DFT results

crystal  symmetry  theory  formation energy per atom [eV/atom]  experimental value
FeB-type hafnium monosilicide  -  MS-PBEl  -0.8  formation enthalpy -34 kcal/mol, or -0.737 eV/atom (298 K, listed as formation energy)
TiIrCoCu  F-43m  DFT-r2SCAN  -0.3  -